Zn₄Se₂STe (Pm); Stillinger-Weber (force field); compression modulus: 79 GPa
Hf₃TiN₂ (Amm2); PET-OMat-S (machine-learned potential); compression modulus: 190 GPa
TiSnSe₄ (Imma); SevenNet-0 (machine-learned potential); compression modulus: 27 GPa
TaMoN₂ (P-3m1); GGA-PBE; compression modulus: 335 GPa